DFT results

monoclinic LiLa2RuO6 (P21/c) by r2SCAN -> net magnetic moment 0.00 μB/atom